Simulation summary

formula & case & theory & remark & Frenkel-Kontorova shear soliton energy [eV/nm] & Frenkel-Kontorova tensile soliton energy [eV/nm] & tensile domain-wall width w from the Frenkel-Kontorova (FK) model [nm] \\
\hline
antiparallel bilayer CdI$_{2}$-type ZnCl$_{2}$, sliding AbC AcB → AbC BaC & sites labeled bottom to top, uppercase for anions and lowercase for cations & LDA & not checked against measurements & 0.383 & 0.674 & 6.21 \\
MoSSe (S-Mo-Se upward) sliding atop MoSSe (Se-Mo-S upward) from AbA BcB to AbA CaC stacking & layers pressed together at 2 GPa, registry given from bottom to top, anions as capital letters & rev-vdW-DF2 & not checked against measurements; sensitive to the choice of valence shells & 1.253 & 2.011 & 4.53 \\
a bilayer of WSSe (S-W-Se from the bottom) on WSSe (Se-W-S from the bottom) sliding from AbA BcB to AbA CaC stacking & at -4% biaxial strain, sites lettered from the bottom, anions in capitals & r2SCAN+rVV10 & not checked against measurements & 1.046 & 1.647 & 7.99 \\
an antiparallel bilayer of Bi2Se3 sliding from AbCaB CbAcB to AbCaB AcBaC stacking & sites lettered from the bottom, anions in capitals & rev-vdW-DF2 & not checked against measurements; sensitive to the choice of valence shells & 0.870 & 1.434 & 5.46 \\
parallel bilayer GaSe-type AlSe, AbbA BccB to AbbA CaaC sliding pathway & sites labeled bottom to top, uppercase for anions and lowercase for cations & LDA & not checked against measurements & 0.621 & 1.012 & 7.30 \\
bilayer of BiTeCl (Cl-Bi-Te from the bottom) on BiTeCl (Te-Bi-Cl from the bottom) sliding from AbC AcB to AbC BaC stacking & sites labeled bottom to top, uppercase for anions and lowercase for cations & r2SCAN+rVV10 & not checked against measurements & 0.596 & 0.974 & 4.33 \\